DFT results

## K$_2$CdThTe$_2$S$_2$ (space group P2/m, no. 10)
DFT-r2SCAN results
remark: doubtful: the cell and its end members may not have kept one structure
K$_2$CdThTe$_4$–K$_2$CdThS$_4$ mixing energy (P2/m endmembers as reference): -7.060 meV per atom